First-principles data

According to DFT (PBEsol), the Mo-Zn compound Mo2Zn (P-3m1, #164) has a C13 of 132.4 GPa, a C33 of 380.3 GPa, a C44 of 59.30 GPa, a Poisson's ratio (Hill) of 0.356, a longitudinal sound velocity v_l (polycrystalline) of 5.692 km s⁻¹ and a transverse wave speed c_T in a polycrystalline solid of 2.690 km s⁻¹.